DFT results

Sr2ZrSiO6 (Fm-3m) | DFT-r2SCAN | calculated band gap: 4.38 eV